PBE gives GdB6 [Pm-3m] (remark: doubtful) a DOS near EF (about ±0.2 eV) of 0.114 states/eV per atom and a DOS spin polarization near EF of 7.35 %. PBE gives VIr3 [Pm-3m] a DOS near EF (about ±0.2 eV) of 0.577 states/eV per atom and a ⟨vF⟩ of 4.527 10⁵ m/s. GFN1-xTB (tight binding) gives Si5C3 [Cm] (-2.4% biaxial strain in the (001) plane) a DOS near EF (about ±0.2 eV) of 0.081 states/eV per atom, an E_strained − E_unstrained of 14.12 meV atom⁻¹ and a mean in-plane stress (negative in compression) of -6.553 GPa. PBE predicts that Fe2Ni [I4/mmm] (at 4.5 GPa) has a DOS near EF (about ±0.2 eV) of 0.792 states/eV per atom, a ⟨vF⟩ of 3.633 10⁵ m/s, a DOS spin polarization near EF of -28.92 % and a largest local magnetic moment (spin contribution) of 2.482 Bohr magnetons. r2SCAN gives Pb2Si3C3Sn2 [R3m] (at 8 GPa) a DOS near EF (about ±0.2 eV) of 0.254 states/eV per atom. SCAN predicts that Au3Se2 [P4mm] has a DOS near EF (about ±0.2 eV) of 0.481 states/eV per atom. revPBE predicts that Mn3FeSi4 [R3] (+1.5% shear strain between [0001] and [11-20]) has a DOS near EF (about ±0.2 eV) of 1.112 states/eV per atom, an E_strained − E_unstrained of 1.016 meV atom⁻¹ and a shearing stress of 1.949 GPa. RPBE predicts that L12 La3In [Pm-3m] has a DOS near EF (about ±0.2 eV) of 1.533 states/eV per atom. PBEsol predicts that NiAs-type MoN [P63/mmc] (+0.5% biaxial strain in the (0001) plane) has a DOS near EF (about ±0.2 eV) of 0.464 states/eV per atom, a ⟨vF⟩ of 6.976 10⁵ m/s, an E_strained − E_unstrained of 1.000 meV atom⁻¹ and a mean in-plane stress (negative in compression) of 3.312 GPa. PBEsol gives Cs2CoS2 [Ibam] a DOS near EF (about ±0.2 eV) of 0.714 states/eV per atom and a DOS spin polarization near EF of -93.56 %. LDA predicts that ordered In0.25Ga0.75Te [P3m1] (+1% biaxial strain in the (0001) plane) (remark: doubtful) has a DOS near EF (about ±0.2 eV) of 0.023 states/eV per atom. PBEsol predicts that AlCu [P-1] has a DOS near EF (about ±0.2 eV) of 0.223 states/eV per atom.